Calculated properties

Q: What does PBE give for the (110) surface of CoCrFeSi [F-43m, no. 216] (8.0 Å thick layer) (remark: doubtful)?
A: The average nearest-neighbor distance ⟨d$_{NN}$⟩ is 2.392 Å, the height difference between the highest and lowest nuclei in the film is 6.192 Å and the minimum interatomic distance is 2.358 Å.

Q: What does SevenNet-0 (machine-learned potential) give for ordered Mg$_{0.5}$Zn$_{0.5}$O [P-4m2, no. 115]?
A: The cell volume per atom is 12.4 Å3/atom.

Q: What does WC give for B$_{4}$LaRu$_{6}$Th [P6/mmm, no. 191]?
A: The calculated VBM–CBM gap is 0.00 eV.

Q: What does PBE give for a neutral C interstitial in NbMoRu6 [P4/mmm] (under +2% of biaxial strain in the (001) plane, 32-atom cell, from the pure elements)?
A: The defect formation energy is -0.94 eV.

Task: estimate the LDA result for HfO$_{6}$Sr$_{2}$Ti [I4/m, no. 87] (remark: doubtful).
Answer: m$_{e}$* 0.78 m_0

Task: estimate the PBE result for Sb substituting for Se in Rb5CuSe3 [P31m] (1 in 9).
Answer: substitutional energy 2.22 eV

Q: What does TPSS give for neutral V$_{\mathrm{Ru}}$ in RhRu [R-3m, no. 166] (simulation box of 32 atoms)?
A: The density of states N(E) averaged over approximately E$_{F}$ ± 0.4 eV is 1.187 states/eV per atom.

Q: What does MACE-MPA-0 (machine-learned potential) give for AgMg$_{2}$Pt [P4/mmm, no. 123] (remark: without LO-TO splitting)?
A: The highest Γ-point phonon frequency is 256 cm-1.